DFT results

Na2CdSnSe3S in P1, triclinic
functional: r2SCAN
average electron effective mass: 0.28 m0

Cu2HgSnSe3Te in Cm, monoclinic
functional: PBEsol
formation energy: -0.21 eV per atom

Zr2CO in R-3m, rhombohedral
functional: LDA
formation energy: -2.13 eV per atom

CaSi2 in P6/mmm, hexagonal, lattice fixed to that of BaSi2
functional: PBEsol+SOC
density of states within about 0.2 eV of the Fermi energy: 0.542 states/eV per atom

CaIn2PbBr6 in R3, rhombohedral, uniaxial strain ∥ [0001]: -3%
functional: r2SCAN
calculated E_gap: 3.26 eV

Nb2W3Mo4 in P-3m1, -1% biaxial strain in the (0001) plane
functional: r2SCAN
density of states within about 0.2 eV of the Fermi energy: 0.425 states/eV per atom
E_strain: 4.121 meV/atom
mean in-plane stress σ∥ (positive = tensile): -4.029 GPa

AgAlSnTe4 in I-4, tetragonal
functional: LDA
remark: without LO-TO splitting
highest Γ-point phonon frequency: 312 cm-1

Nb2Ag in I4/mcm, tetragonal
functional: PET-OMat-S (machine-learned potential)
volume per atom: 18.6 Å³/atom